DFT results

| Compound | Case | Method | Remark | Mean reaction energy (from zero up to this coverage) [eV] |
|---|---|---|---|---|
| germanium (100)-(2×1) with a single hydrogen on each dimer atom, after 3.1 H per nm² are replaced by fluorine | reaction H(surface) + HF(g) → F(surface) + H2(g), surface unit cell of 1.28 nm² | RPA@PBEsol//r2SCAN+rVV10 | r2SCAN+rVV10 missed its lab check on metals | -0.31 |